DFT results

| formula | system | functional | remark | zero-point vibrational energy correction to the reaction energy, separated reactants to product [eV] |
|---|---|---|---|---|
| mono-H-terminated Si(111), one H per top-layer Si | etch step (*Si)3SiBr + Br(g) → (*Si)2SiBr2 + *Si• (Br• breaking the Si-Si back bond), 1.15 nm² cell | r2SCAN+rVV10 | its electronic state is in doubt; without the halogen atom's spin-orbit coupling | 0.01 |